Simulation summary

Formula	Space group	Method	Shear modulus [GPa]	Young's modulus [GPa]	Poisson ratio	Density [g/cm³]	Hydrostatic bulk modulus [GPa]	Universal anisotropy index	experiment
Ba₂MgPd	R3m, no. 160	r²SCAN+rVV10	4.5	12.4	0.37	4.19	15.5	2.3	-
Sc2Cu4Ga3Al	P-4m2	r2SCAN	27.3	75.7	0.38	6.15	108	2.8	-
HfZr₂Pd₉	P4/mmm, no. 123	r2SCAN	81.9	215	0.31	11.5	190	0.26	-
LaHf2Zn9	R-3m	r2SCAN	57.1	144	0.26	8.91	101	0.06	-
Y₄InGe₃	Pmm2, no. 25	r2SCAN	52.5	129	0.23	5.93	78.8	0.59	-
Sr₂MnTe₃	Pnma, no. 62	r²SCAN+rVV10	19.4	49.3	0.27	5.15	36.1	0.26	-
Tl₂HgSnTe₄	I4̄2m, no. 121	r²SCAN+rVV10	14.6	37.1	0.27	7.90	26.6	0.24	-
ZrCo₃B₂	R3̄m, no. 166	r2SCAN	152	383	0.26	7.98	262	0.20	-
ZnMoTeO₆	P2₁2₁2, no. 18	r²SCAN+rVV10	34.0	87.9	0.29	5.51	63.8	1.3	density 5.3 g/cm³ (orthorhombic, directly measured, not from cell)
Pd₇Zn	Fm3̄m, no. 225	r2SCAN	50.8	139	0.37	11.4	179	1.4	-
ZrTiTe	Pnma, no. 62	r2SCAN	59.9	155	0.29	7.28	125	0.62	-
Ba₃SrAg₄	Pm, no. 6	r2SCAN	12.1	31.3	0.29	5.52	24.5	0.24	-